Computed values

K<sub>2</sub>HgF<sub>2</sub>Cl<sub>2</sub> (I4/mmm, No. 139) was studied in rVV10, where its directionally averaged hole effective mass (harmonic mean) equals 0.560 m0.
Ba<sub>2</sub>TiSnO<sub>6</sub> (Amm2, No. 38) (+0.8% uniaxial strain along [100]) was studied in PET-OMat-S (machine-learned potential), where its E(ε) − E(0) equals 0.537 meV atom⁻¹ and its uniaxial stress (+ tensile, − compressive) equals 1.504 GPa.
Within PBEsol, Ga<sub>3</sub>Al<sub>5</sub>N<sub>8</sub> (Cm, No. 8) is found to have a directionally averaged hole effective mass (harmonic mean) of 0.648 m0.
PtIrNiAl (R3m, No. 160) was studied in SevenNet-l3i5 (machine-learned potential), where its heat of formation equals -0.31 eV/atom.
W<sub>4</sub>CoNi (R-3m, No. 166) was studied in PBEsol, where its heat of formation equals 0.75 eV/atom.
Within PET-MAD-S 1.6 (machine-learned potential), SnGeSi<sub>8</sub>C<sub>10</sub> (R3m, No. 160) is found to have a heat of formation of -0.09 eV/atom.
In<sub>2</sub>GaAlP<sub>4</sub> (Cm, No. 8) (-1% biaxial strain in the (001) plane) was studied in PBEsol, where its lowest optical phonon frequency at Γ (imaginary shown as negative) equals 53.83 cm⁻¹.
Within PBEsol, wurtzite SiGe (P63mc) (-3.6% uniaxial strain along [0001]) is found to have a lowest optical phonon frequency at Γ (imaginary shown as negative) of 46.36 cm⁻¹.
LaYV<sub>2</sub>O<sub>6</sub> (Pmn2<sub>1</sub>, No. 31) (+4.5% shear strain between [001] and [100]) was studied in PBE+U, where its magnetic moment equals 0.40 μ_B/atom.
Within r2SCAN, a two-dimensional (2D) nanosheet of GeMoTe<sub>3</sub> is found to have a magnetic moment of 0.60 μ_B/atom.
Within PBEsol, GaIn<sub>2</sub>BN<sub>4</sub> (P3m1, No. 156) is found to have a mean atomic volume of 12.0 Å3/atom.
Within EDIP (force field), 2H-SiC (P6<sub>3</sub>mc, No. 186) (-1.5% uniaxial strain along [11-20], other dimensions held) is found to have an E(ε) − E(0) of 3.282 meV atom⁻¹ and a uniaxial stress (+ tensile, − compressive) of -6.803 GPa.
Within PBEsol, MgTe (Fm-3m) (started as P3221) is found to have an energy difference ΔE with respect to the zincblende phase of -2.05 meV atom⁻¹.
Within PBE, ZrTa2N3 (C2/m) (+0.75% uniaxial strain along [001]) is found to have a mean atomic volume of 11.2 Å3/atom.
SrSnO<sub>3</sub> (Pm-3m, No. 221) (at 10 GPa) was studied in GW (G0W0 from PBE), where its theoretical bandgap energy equals 3.88 eV. When SrSnO3 (Pnma) at ambient pressure is measured, the band gap is 4.0 eV (approximate value).
L12 NbCo<sub>3</sub> (Pm-3m, No. 221) (-3% biaxial strain in the (001) plane) was studied in PBE (remark: without LO-TO splitting), where its maximum zone-center phonon frequency (no LO-TO splitting) equals 279 cm⁻¹.